According to r²SCAN, a Ga dangling bond with two As and one O back-bond near the Al2O3/Ga-terminated GaAs(001) interface (0.8 Å into the GaAs from interface 1, the upper cation-terminated (001) face of GaAs against Al2O3, total charge 0, reaction: among the atoms of Ga-H + HF, a step that breaks Ga-H, Al-O, Al-O, O-Al and F-H and forms Ga-O, O-Al, O-Al, Al-F, Al-F, Al-O, Al-O and H-H) (remark: one path at one site in one model; the products have a lower arrangement; not checked against measurements) has an EFS relative to isolated neutral passivated site + HF(g) of -0.59 eV.